Simulation summary

Crystal, Space group, Case, Functional, Remark, Highest zone-center phonon frequency [cm⁻¹]
NbWAl6, P4/mmm, P = 4 GPa, GGA-PBEsol, without LO-TO splitting, 388